romarchite (stannous oxide), Mn_i center by r2SCAN+rVV10 => Q_Bader(Mn), q = +1 1.41 e
ordered Ga0.25Al0.75P (#215), Mn_Al center, an ordered alloy by r²SCAN => Q_Bader(Mn), q = +1 0.99 e, Q_Bader(Mn), q = 0 1.02 e, Q_Bader(Mn), q = -1 1.01 e
zinc-blende CdS (F-43m), Mn on Cd's site by r²SCAN => Q_Bader(Mn), q = 0 1.24 e